First-principles data

rhombohedral InGa₄P₃As₂ (R3m), +0.5% strain applied along the [112̄0] axis by GGA-PBEsol (remark: without LO-TO splitting) → ω_max(Γ) 372 cm^-1